Computed values

ZrP₂Se₆ in R3, #146 was studied in optB86b-vdW, where its calculated least direct gap equals 1.48 eV.

NdSc₄BiSb₄ in I4/m, #87 (face: (0 0 1)) was studied in DFT-r2SCAN, where its mean surface energy of the equilibrium shape equals 0.54 J/m², its share of the equilibrium shape on its main form of face equals 63 %, its flatness of the equilibrium shape equals 1.16, its elongation of the equilibrium shape equals 1, its sphericity of the equilibrium shape equals 0.80 and its formation energy of a 5 nm particle equals -0.952 eV per atom.

Within DFT-r2SCAN, MnFeSi in P-62m, #189 is found to have a shear modulus of 87 GPa and a Young's modulus of 223 GPa.

Within DFT-r2SCAN, the (011) surface of Zr6Ga2C in P21/c is found to have a work function of 3.97 eV.

The (102) surface of BaCuSeF in P4/nmm was studied in RPBE, where its adsorption energy of H by RPBE equals 0.82 eV.

Na₃Li₄Ag₂As₃ in Cc, #9 was studied in r²SCAN+rVV10, where its formation energy equals -0.51 eV/atom.

Sr₃Sn₅ in Cmcm, #63 was studied in DFT-r2SCAN, where its density equals 5.59 g/cm³, its energy above competing phases equals 22 meV/atom, its cohesive energy equals 3.34 eV/atom and its states at Fermi level equals 0.41 per eV per atom.

B₂TeO₆ in R-3, #148 was studied in r²SCAN+rVV10, where its electron self-trapping energy equals 0.77 eV, its depth of the self-trapped electron's level equals 2.02 eV and its self-trapping energy of an electron on a metal or metalloid equals 0.77 eV.

the (110) LiFe₂Ir₄Ga surface in I4₁/amd, #141 was studied in DFT-r2SCAN, where its surface energy equals 2.36 J/m2.

Within DFT-HSE06, HgCrO₄ in Pmn2₁, #31 is found to have a calculated band gap of 3.46 eV.

In experiments on BaB2O4 (β, R3c), the band gap is 6.2 eV. BaB₂O₄ in Aea2, #41 was studied in DFT-HSE06, where its calculated band gap equals 6.56 eV.

Hf₅Ir₂Cu₃AlSn₄ in P1, #1 (temperature: 300, doping: 20) was studied in scattering in proportion to the density of states in r²SCAN with spin-orbit coupling, where its Seebeck coefficient with 10²⁰ electrons per cm³ at 300 K, with scattering in proportion to the density of states equals -84 μV/K and its Seebeck coefficient with 10²⁰ holes per cm³ at 300 K, with scattering in proportion to the density of states equals 163 μV/K.

delafossite CuGaO₂ was studied in HSEsol, where its magnetic moment equals 0.00 μB/atom.

Within r²SCAN+U ΔSCF, scaled to measurement, LaYI₂Cl₄ in Amm2, #38 is found to have an estimated energy of Ce³⁺'s lowest 4f-5d absorption of 3.17 eV.

Within DFT-HSE06, Cs₂LuMg₂ScSe₆ in P2₁/c, #14 is found to have a calculated least direct gap of 3.06 eV and a calculated band gap with spin-orbit coupling of 2.92 eV.

Within HSEsol, Ba₈Bi₈AtCl₃₉ in P1, #1 is found to have a formation energy of -1.72 eV/atom.